the Bethe-Salpeter equation (on r²SCAN's bands) predicts that rhombohedral ordered K0.5Na0.5Cl (R-3m) has a BSE-calculated electron–hole binding energy of the lowest-lying spin-singlet exciton of 1.068 eV, an E(first bright exciton) − E(S1) of 0.000 meV, an energy of the first non-dark singlet exciton relative to the lowest singlet of 0.000 meV, a first bright exciton's total oscillator strength of 3.73 per nm³, an oscillator strength f of the lowest-energy bright exciton, maximized over light polarization of 11.2 per nm³ and an exciton singlet–triplet splitting of 147.3 meV.

DFT-PBEsol predicts that Ca2Sn5Sb (P4/mmm) has a volume per atom of 26 Å³/atom.

r²SCAN+rVV10 predicts that tetragonal HgRb2Br2F2 (I4/mmm) has a formation enthalpy of -2.0 eV per atom.

DFT-HSE06 gives triclinic LiGeI3 (P1) a calculated direct gap Eg^dir of 2.36 eV.

DFT-r2SCAN predicts that BiF (P-3m1) has a volume per atom of 22 Å³/atom.

r²SCAN+rVV10 predicts that RbCu2Br3 (Cmcm) has a lowest optical phonon frequency of 10 cm-1, an ω_max(Γ) with LO–TO splitting of 223 cm-1 and a frequency ω for in-phase motion of copper and its periodic copies of 112 cm-1.

r²SCAN+rVV10 gives tetragonal PtGa2Se4 (platinum gallium selenide) (I4/m) (remark: without LO-TO splitting) a maximum zone-center phonon frequency (no LO-TO splitting) of 291 cm-1.

DFT-r2SCAN predicts that monoclinic Sr2CdMoO6 (strontium cadmium molybdenum oxide) (C2/m) (remark: without LO-TO splitting) has a maximum zone-center phonon frequency (no LO-TO splitting) of 796 cm-1.